First-principles data

rhombohedral Au₂Bi₂PNCl₂ (space group R3m) by rVV10 -> electronic density of states near the Fermi level (within about 0.2 eV) 0.333 states/eV per atom
rhombohedral CSiO₄ (space group R3̄m), pressure: 8 GPa by DFT-PBE -> volume per atom 13.3 A^3/atom
trigonal Hg₂H (space group P3̄m1) by DFT-PBEsol -> electronic density of states near the Fermi level (within about 0.2 eV) 0.238 states/eV per atom, mean carrier speed at the Fermi energy 11.16 10⁵ m/s
AgNbO3 (space group Cmcm) by DFT-PBEsol -> unit cell dimension a 7.741 Å, unit-cell parameter b 7.825 Å, lattice parameter c 7.845 Å, density 6.955 g/cm^3, mean nearest-neighbour distance 2.076 Å, shortest Ag–neighbor distance in the first coordination shell 2.345 Å; vs experimental value: AgNbO3 (phase not stated): density = 6.8 g/cm³ (theoretical (X-ray) density)
monoclinic IrPd₃GeSi₃ (space group Pm) by DFT-PBEsol -> E_form -0.61 eV per atom
NbMoS4 (space group P-6m2) by r2SCAN+rVV10 -> volume per atom 18.8 A^3/atom
B2 CsI, pressure: 1.5 GPa by TASK -> calculated energy band gap 6.05 eV; vs experimental value: CsI (B2 (CsCl-type), Pm-3m) at ambient pressure: band gap = 6.3 eV
α-cristobalite SiO₂ by DFT-PBEsol -> total energy with respect to the C2221 structure -0.46 meV per atom
B1 SrO by GW (G₀W₀@PBE) -> calculated energy band gap 5.08 eV; vs experimental value: band gap = 5.8 eV
monoclinic ordered Sb₂S₁.₅Te₁.₅ (space group C2/m), [001] axis strained by +2.4%, remaining dimensions unchanged by SevenNet-0+D3(BJ) (machine-learned potential) -> elastic strain energy 2.266 meV per atom, uniaxial stress (tension positive) 1.060 GPa
Ni2GeSi (space group Pmn21) by DFT (LDA) (remark: doubtful: it includes the strain energy of another functional's geometry) -> E_form -0.46 eV per atom
tetragonal ZrWSe₅ (space group I4mm) by DFT-PBEsol -> E_form -0.13 eV per atom
rhombohedral Zr₃Ge₃N₈ (space group R3), under biaxial strain of -2% in the (0001) plane by PET-MAD-S 1.6 (machine-learned potential) -> elastic strain energy 9.129 meV per atom, average of the two in-plane principal stresses (tension taken as positive) -6.280 GPa
HfO₂, nanosheet, -1.2% equibiaxial in-plane strain by DFT-PBE (remark: without LO-TO splitting) -> top zone-centre optical mode 556 cm^-1
tetragonal ordered Cd₀.₈Hg₀.₂Se (space group I4̄m2), under biaxial strain of +1% in the (100) plane by DFT-r2SCAN -> calculated energy band gap 0.55 eV
orthorhombic Ta₃Ga (space group Cmmm), with the lattice vectors of V₃Ga by revPBE -> electronic density of states near the Fermi level (within about 0.2 eV) 0.674 states/eV per atom, mean carrier speed at the Fermi energy 5.676 10⁵ m/s
wurtzite ZnS (space group P6₃mc) by revPBE+D3 -> calculated minimum direct energy gap 2.406 eV; vs experimental value: band gap = 3.91 eV (2H, 2 K, gap at Gamma)
CdFeO2 (space group Pmmm) by rSCAN (remark: doubtful: the cells may be in different spin or electronic states, so their differences needn't come from the stated change) -> electronic density of states near the Fermi level (within about 0.4 eV) 0.206 states/eV per atom, maximum local spin moment 3.553 Bohr magnetons
Ti6CN5 (space group C2/m), +1% biaxial strain in the (100) plane by DFT-r2SCAN -> unit cell dimension a 5.192 Å, unit-cell parameter b 9.116 Å, lattice parameter c 5.265 Å, density 5.230 g/cm^3, mean nearest-neighbour distance 2.111 Å, shortest N–neighbor distance in the first coordination shell 2.123 Å
Cu2PbGeSe4 (space group I-4) by RPBE -> volume per atom 28.3 A^3/atom
trigonal ordered Cd₀.₅Hg₀.₅BeS₂ (space group P3m1), [0001] axis strained by +1.5%, remaining dimensions unchanged by HSE06@PBE -> calculated minimum direct energy gap 1.745 eV
Ba2SrTi3O9 (space group P4mm), +1.6% biaxial strain in the (001) plane, other dimensions held by PET-MAD-S 1.6 (machine-learned potential) -> elastic strain energy 7.629 meV per atom, average of the two in-plane principal stresses (tension taken as positive) 5.821 GPa
monoclinic Ge₃C (space group C2/m) by DFT (LDA) -> electronic density of states near the Fermi level (within about 0.2 eV) 0.056 states/eV per atom
tetragonal Sr₂TiSnO₆ (space group I4/m) by DFT (LDA) -> volume per atom 12.2 A^3/atom
monoclinic ordered Hf₀.₅Ti₀.₅SSe (space group C2) by GW (G₀W₀@PBE) -> calculated minimum direct energy gap 3.019 eV
trigonal Pb₆S₅Se (space group P3̄m1) by DFT (LDA) -> calculated minimum direct energy gap 0.306 eV
RuPdPt2Ge4 (space group Pm) by DFT-PBE -> volume per atom 16.6 A^3/atom
tetragonal SrAl₂TiO₆ (space group P4/mmm) by DFT-r2SCAN -> E_form -2.94 eV per atom
monoclinic Bi₂Se₃O₁₀ (space group C2/c), (001) plane strained biaxially by -3.6%, remaining dimensions unchanged by DFT-PBE -> calculated minimum direct energy gap 3.332 eV
trigonal ordered Cs₀.₅Na₀.₅I (space group P3̄m1) by DFT-PBEsol -> electron effective mass m* 0.28 m_e
ZrSSe, nanosheet, +2% equibiaxial in-plane strain by DFT-PBEsol -> mean nearest-neighbour distance 2.602 Å, z_max − z_min of the atomic positions 2.955 Å, shortest Se–neighbor distance in the first coordination shell 2.696 Å, maximum distance from Se to its first-shell neighbors 2.696 Å
L12 AuCu₃ (space group Pm3̄m), pressure: 4 GPa by DFT-PBEsol -> calculated energy band gap 0.00 eV; vs experimental value: AuCu3 (Pm-3m) at ambient pressure: band gap = 0 eV (a metal, no gap)